## KScSe2 (space group R-3m), (11-20) surface, 9.9 Å film
PBEsol results
electron affinity χ: 3.1 eV

## V6W5Mo (space group Immm, no. 71), (001) face, 12.9 Å film
r2SCAN+SOC results
WF: 4.9 eV

## Ga3AlN3P (space group Pm, no. 6), arsenic incorporated on the nitrogen sublattice (As_N) (site 1 of 3), 1 in 12
r2SCAN0 results
calculated max. energy gap near E_F: 1.544 eV
calculated energy of the lowest unoccupied state relative to the highest occupied state: 1.544 eV

## CuSn2 (space group Pnma, no. 62)
HISS+SOC results
density of states within about 0.4 eV of the Fermi energy: 0.327 states/eV per atom

## YPtAu2 (space group I-4m2, no. 119), neutral antisite platinum on the yttrium sublattice (Pt_Y), 36-atom cell, from the pure elements
r²SCAN results
formation enthalpy: 3.4 eV

## MgSeO3 (space group Pnma, no. 62), (100) face, 11.8 Å film
r²SCAN results
surface energy per unit area: 0.7 J/m2

## Au6Cu5 (space group Immm), (001) surface, 5.9 Å film
HSEsol results
remark: doubtful
WF: 5.0 eV

## Cd5ZnSe4Te2 (space group Cm), neutral Se vacancy (site 3 of 4), 36-atom cell, from the pure elements
SOGGA results
remark: doubtful: it includes the strain energy of another functional's geometry
formation enthalpy: 2.9 eV

## Y4AsSe3 (space group Pm-3m, no. 221), chlorine incorporated on the selenium sublattice (Cl_Se), 1 in 12
N12 results
remark: doubtful: it includes the strain energy of another functional's geometry
substitutional energy: 1.2 eV

## Fr2AgInCl6 (space group Fm-3m, no. 225), oxygen incorporated on the chlorine sublattice (O_Cl), 1 in 24
PBEsol results
remark: doubtful: the moment doesn't fit the electron count, so bands are partly filled on this k-mesh
calculated max. energy gap near E_F: 1.004 eV
calculated energy of the lowest unoccupied state relative to the highest occupied state: 0.000 eV

## Mn5Si3-type Y5Si3, potassium incorporated on the yttrium sublattice (K_Y) (15-fold site), 1 in 20
r2SCAN+SOC results
density of states within about 0.4 eV of the Fermi energy: 0.568 states/eV per atom

## Ca2Pt3Cu (space group R-3m)
HSE06 results
volume: 18 Å³ per atom

## Co3PdNi2 (space group P3m1, no. 156), (11-20) face, 5.1 Å film
PBEsol results
surface energy per unit area: 2.4 J/m2

## ordered Sc2Co3In0.5Ga0.5 (space group P-3m1, no. 164)
rev-vdW-DF2 results
remark: doubtful
density of states within about 0.4 eV of the Fermi energy: 1.216 states/eV per atom
spin polarization P close to the Fermi level: -14.52 %
maximum local spin moment: 0.219 μ_B

## RbCu2Br3 (space group Cmcm), S substituting for Br (4-fold site), 1 in 12
WC results
calculated max. energy gap near E_F: 1.631 eV
calculated energy of the lowest unoccupied state relative to the highest occupied state: 0.116 eV

## TiTa2NbCo8 (space group Pmm2, no. 25), neutral cobalt vacancy (V_Co) (site 1 of 4), 24-atom cell, from the pure elements
PBEsol results
formation enthalpy: 2.2 eV

## SmVO4 (space group I41/a)
r²SCAN results
E_f: -3.1 eV/atom

## K2AgVCl6 (space group P-3m1, no. 164), neutral chlorine vacancy (Vac_Cl), 30-atom cell, from the pure elements
r²SCAN results
remark: doubtful: the reference from which the result counts may be unsound
formation enthalpy: 1.7 eV

## Ti5Se4 (space group I4/m, no. 87), yttrium incorporated on the titanium sublattice (Y_Ti) (12-fold site), 1 in 15
PBEsol results
substitutional energy: 1.5 eV

## LiLaGe2 (space group Pnma, no. 62), (001) face, 5.4 Å film
r2SCAN+SOC results
calculated band-gap energy: 0.3 eV

## KGa (space group Pnma), (001) surface, 12.7 Å film
HSE06 results
remark: doubtful: it includes the strain energy of another functional's geometry
surface energy per unit area: 0.3 J/m2

## BiNbO4 (space group Cmc21, no. 36), (110) face, 3.8 Å film
MS2 results
remark: doubtful: it includes the strain energy of another functional's geometry
surface energy per unit area: 0.4 J/m2

## L12 TaIr3 (space group Pm-3m), Rh substituting for Ir, 1 in 24
HSE12s results
density of states within about 0.4 eV of the Fermi energy: 0.220 states/eV per atom

## BaWO4 (space group C2/c, no. 15), platinum incorporated on the tungsten sublattice (Pt_W), 1 in 4
PBEsol results
remark: doubtful
calculated max. energy gap near E_F: 1.907 eV

## Hf2Sn2S5Se3 (space group P3m1), neutral S vacancy (site 5 of 5), 48-atom cell, from the pure elements
PET-OMat-S (machine-learned potential) results
remark: doubtful: it includes the strain energy of another functional's geometry
formation enthalpy: 3.6 eV

## MgLa2Pt2Al3 (space group Cm, no. 8)
r²SCAN results
E_f: -0.9 eV/atom

## Cu2Sb-type MnAlGe (space group P4/nmm, no. 129), (100) face, 3.8 Å film
PET-OMat-S (machine-learned potential) results
surface energy per unit area: 1.3 J/m2

## Nb5Ir4Pd (space group P4/mmm, no. 123), (101) face, 11.2 Å film
r²SCAN results
average nearest-neighbor distance: 2.697 Å
film thickness (nucleus to nucleus): 10.41 Å
minimum nearest-neighbour distance: 2.615 Å

## Rb2TiF5 (space group Immm, no. 71), (010) face, 6.3 Å film
HSEsol results
calculated band-gap energy: 1.7 eV

## WPtAu (space group P4/nmm, no. 129)
PBEsol results
density of states within about 0.2 eV of the Fermi energy: 0.433 states/eV per atom
modulus of rigidity (Hill average): 68.14 GPa
Young's modulus (Voigt–Reuss–Hill average): 186.9 GPa
elastic modulus C11: 433.6 GPa
elastic modulus C12: 148.1 GPa
elastic modulus C13: 178.6 GPa

## Ga3Al4P7 (space group R3, no. 146), neutral gallium vacancy (V_Ga), 28-atom cell
HSE06 results
calculated max. energy gap near E_F: 1.183 eV
calculated energy of the lowest unoccupied state relative to the highest occupied state: 0.757 eV
total spin magnetic moment of the cell: 3 μ_B
maximum local spin moment: 0.401 μ_B

## SrInSnH (space group P3m1, no. 156)
SCAN+rVV10 results
volume: 24 Å³ per atom